Within r2SCAN with spin–orbit coupling, AlGeSe [R-3m] (remark: The undoped crystal's own electrons and holes change the coefficient by 10 μV/K or more up to 10¹⁸ per cm³ at 900 K, and the second set's often at heavier doping and lower temperature too. Those values hang on the gap, and on giving electrons and holes the same relaxation time. r2SCAN usually makes a gap too narrow. HSE06 gives these bands a gap of 1.27 eV) is found to have an intrinsic carrier density at 600 K of 3.9e+15 cm^-3 and an intrinsic carrier density at 900 K of 2e+17 cm^-3. Within DFT-r2SCAN, HfCrCuS4 [Cm] (evaluated at temperature T = 600 K) is found to have a phonon frequency at which cumulative κ_lat reaches 50% of the total of 35 cm-1 and a phonon frequency at which cumulative κ_lat reaches 90% of the total of 120 cm-1.